A neutral vacant Ti site (next to 8 Ni and 6 Ti) in tetragonal Ti$_{3}$MoNi$_{2}$ [No. 123] (24-atom cell) was studied in BLYP, where its mean density of states in a window of roughly ±0.4 eV centred on E$_{F}$ equals 1.011 states/eV per atom.

hexagonal Nb$_{2}$W$_{5}$C$_{2}$N$_{5}$ [No. 187] was studied in DFT (PBEsol), where its mean density of states in a window of roughly ±0.4 eV centred on E$_{F}$ equals 0.334 states/eV per atom.

cubic Ag$_{3}$AsO$_{4}$ [No. 218] was studied in HSE06 hybrid DFT, where its mean density of states in a window of roughly ±0.4 eV centred on E$_{F}$ equals 0.002 states/eV per atom.

tetragonal VPt$_{14}$Ni [No. 123] was studied in DFT (PBEsol), where its mean density of states in a window of roughly ±0.4 eV centred on E$_{F}$ equals 1.296 states/eV per atom, its degree of spin polarisation around E$_{F}$ equals -5.55 % and its highest spin moment of any atom equals 0.587 Bohr magnetons.

A W dopant on a Zr site in tetragonal Zr$_{2}$Cu$_{2}$GeSiP$_{2}$ [No. 115] (1 in 8) was studied in TM, where its mean density of states in a window of roughly ±0.4 eV centred on E$_{F}$ equals 0.283 states/eV per atom.

A Pt dopant on a Ti site in Ti$_{2}$GaC MAX phase [No. 194] (1 in 16) was studied in OFR2, where its mean density of states in a window of roughly ±0.4 eV centred on E$_{F}$ equals 0.462 states/eV per atom.

Within r2SCAN meta-GGA, hexagonal Ti$_{4}$AlC$_{2}$S [No. 187] is found to have a mean density of states in a window of roughly ±0.4 eV centred on E$_{F}$ of 0.322 states/eV per atom.

Neutral antisite Ru on the Al sublattice (next to 5 Al, 5 Cu and 1 Ru) in monoclinic RuCu$_{4}$Al$_{5}$ [No. 8] (30-atom cell) was studied in r²SCAN+SOC, where its mean density of states in a window of roughly ±0.4 eV centred on E$_{F}$ equals 0.377 states/eV per atom.

A neutral vacant In site in rhombohedral MgSc$_{2}$Au$_{4}$In [No. 166] (32-atom cell) was studied in rev-vdW-DF2, where its mean density of states in a window of roughly ±0.4 eV centred on E$_{F}$ equals 0.507 states/eV per atom.

WMoRhAl₅ [P4/mmm] was studied in DFT (PBEsol), where its mean density of states in a window of roughly ±0.4 eV centred on E$_{F}$ equals 0.668 states/eV per atom.

Within DFT-LDA, a Ta dopant on a Nb site (14-fold site) in monoclinic Nb$_{6}$CP$_{2}$ [No. 12] (1 in 18) is found to have a mean density of states in a window of roughly ±0.4 eV centred on E$_{F}$ of 0.462 states/eV per atom.

cubic Ti$_{2}$MnFe [No. 225] was studied in r2SCAN meta-GGA (remark: doubtful), where its mean density of states in a window of roughly ±0.4 eV centred on E$_{F}$ equals 0.727 states/eV per atom, its degree of spin polarisation around E$_{F}$ equals -63.13 % and its highest spin moment of any atom equals 1.041 Bohr magnetons.

Within DFT-LDA, tetragonal IrRhIn$_{2}$ [No. 123] is found to have a mean density of states in a window of roughly ±0.4 eV centred on E$_{F}$ of 0.457 states/eV per atom.

Within HSE06 hybrid DFT, tetragonal MoPd$_{6}$Al [No. 123] is found to have a mean density of states in a window of roughly ±0.4 eV centred on E$_{F}$ of 0.306 states/eV per atom, a degree of spin polarisation around E$_{F}$ of 50.79 % and a highest spin moment of any atom of 1.331 Bohr magnetons.

Within HSE12, tetragonal Hf$_{2}$Ge [No. 140] is found to have a mean density of states in a window of roughly ±0.4 eV centred on E$_{F}$ of 0.241 states/eV per atom.

Within r²SCAN+SOC, hexagonal Mg$_{3}$Ir$_{2}$CuIn$_{3}$ [No. 189] is found to have a mean density of states in a window of roughly ±0.4 eV centred on E$_{F}$ of 0.403 states/eV per atom.